Q: What does r2SCAN give for hexagonal SiC (4H, P6₃mc) containing 7.6×10²⁰ Tl atoms/cm³ in place of 1.56% of the C atoms (periodic array of neutral dopants, site beside 4 Si (hexagonal), at the undoped r2SCAN lattice, a competing form, moved to the site beside 4 Si (quasi-cubic), site symmetry 3m) (remark: not checked against measurements)?
A: The total-energy difference from the preferred dopant configuration with site point group 3m is 0.15 eV, the average bond length around Tl is 2.292 Å, the distance from Tl to its closest neighboring atom is 2.268 Å, the max. Tl NN distance is 2.300 Å, the off-site displacement of the thallium atom is 0.06 Å and the magnetic moment per dopant atom is 0.99 μB.

Task: estimate the r2SCAN result for cubic SiC (3C, F-43m) with 3.12% of the carbon atoms replaced by magnesium (1.5×10²¹ cm⁻³) (periodic array of neutral dopants, at the undoped r2SCAN lattice, lowest competing form, site symmetry 3m) (remark: not checked against measurements).
Answer: total-energy difference from the preferred dopant configuration with site point group 3m 0.11 eV, average bond length around Mg 2.369 Å, distance from Mg to its closest neighboring atom 2.240 Å, max. Mg NN distance 2.412 Å, off-site displacement of the magnesium atom 0.69 Å and magnetic moment per dopant atom 2 μB

Task: estimate the r2SCAN result for 4H-SiC (P63mc) with Se on 2.78% of the Si sites (1.3×10²¹ cm⁻³) (periodic array of neutral dopants, site beside 4 C (quasi-cubic), at the undoped r2SCAN lattice, second-lowest competing form, moved to the site beside 4 C (hexagonal), site symmetry 3m) (remark: not checked against measurements).
Answer: total-energy difference from the preferred dopant configuration with site point group 3m 0.20 eV, average bond length around Se 2.091 Å, distance from Se to its closest neighboring atom 1.950 Å, max. Se NN distance 2.516 Å and off-site displacement of the selenium atom 0.55 Å